Computed values

r²SCAN predicts that monoclinic ordered Ag2SiSe0.5S0.5Te2 (Cm) has a ΔE_f of -0.17 eV atom⁻¹.

GGA-PBEsol gives orthorhombic CaIn4Zn (Cmcm) (remark: without LO-TO splitting) a maximum zone-center phonon frequency (no LO-TO splitting) of 167 1/cm.